DFT results

In3NP2(010) surface (No. 44), 11.9 Å thick film by DFT-r2SCAN => EA 5.09 eV
Cd3ZnS2Se2(010) surface (No. 38), 5.3 Å thick film by DFT-PBEsol => EA 3.85 eV
Ba2SeTe(110) surface (No. 123), 10.1 Å thick film by DFT-HSE06 => EA 2.21 eV
Cd2HgS2Te(100) surface (No. 119), 10.8 Å thick film by DFT-PBEsol => EA 4.55 eV
CsTl2NbTe4 (I-42m), (001) surface, 4.5 Å film by DFT-r2SCAN => EA 3.42 eV
TlO4Br(001) surface (No. 62), 11.4 Å thick film by sX-LDA => EA 3.80 eV
CaZrO3(010) surface (No. 63), 10.3 Å thick film by DFT-r2SCAN => EA 1.00 eV
TiSnS4(110) surface (No. 74), 10.0 Å thick film by revTPSS => EA 5.31 eV